According to HSE06 ΔSCF on r2SCAN+rVV10 geometries, an N atom (in a molecule with no bond to the surface; bonded to 2 C; accepting an H bond from O) of intact adsorbed imidazole on OH-terminated amorphous SiO2 (4.1 OH nm⁻²) (coverage 0.69 × 10¹⁴ cm⁻²) (remark: not checked against measurements; one small patch, and a learned potential made the glass; the surface is metastable, as it has a lower form) has a core-level N 1s binding-energy shift (relative to N bonded to 2 C in gaseous imidazole) of 0.27 eV.
According to LAK on r2SCAN geometries, an O atom (bonded to 2 In and 1 Ga; 3.13 Å from the defect) at an O vacancy (charge 0; the missing O was bonded to 1 Ga and 3 Zn; nearest metals Ga at 1.6 Å, Zn at 1.8 Å, Zn at 1.8 Å, Zn at 3.1 Å and Ga at 3.4 Å) in melt-quenched amorphous InGaZnO4 (quench rate 3 K/ps) (remark: such values missed their lab check; a learned potential made the glass) has an oxygen-17 quadrupolar coupling C_Q of 3.71 MHz.
According to harmonic transition-state theory on rev-vdW-DF2, the reaction Ru(acac)* → Ru* + acac* on Ru(10-11) (acac: acetylacetonate) (remark: this method missed its lab check on barriers; the barrier may be too low, as DFT didn't follow the whole path) has a log10 of the backward rate constant in site⁻¹ s⁻¹ at 300 °C and unit coverages of 4.9.
According to ωB97M-V//r2SCAN+rVV10, MeSO3H adsorbed on Si(100)-(2×1), with one OH and one H on each dimer, and every OH on the same side of the row (coverage 0.85 per nm², reacted: split into CH4SO2 (unbound) and O (on Si), 1 S-O bond opened) (remark: not checked against measurements; other products may be lower) has an adsorption energy of the reacted state relative to the gas-phase molecule (negative if exothermic) of -2.73 eV.